free-standing (0001) film of 6 cation layers cut from hexagonal (P-3m1) La₂O₃, indexed on a 3.9 × 3.9 × 6.1 Å cell, 2×2 cell, bare, doped with 1 Hf for La and 1 N for O per 53 Å² cell, dopants in the middle layers
functional: one-shot HSE06 on r2SCAN+rVV10 orbitals and geometries
remark: not checked against measurements; the k-mesh can miss a band edge
ionisation energy (face with the higher vacuum level): 6.13 eV
ionisation energy (face with the lower vacuum level): 5.82 eV
electron affinity (face with the higher vacuum level): 1.22 eV
electron affinity (face with the lower vacuum level): 0.91 eV
calculated band gap (counting any surface states): 4.92 eV